At the r2SCAN meta-GGA level, intermetallic Sc3Ir (Pnma) shows a wavelength at the reflectance minimum of 440 nm and a dip reflectance of 38 %.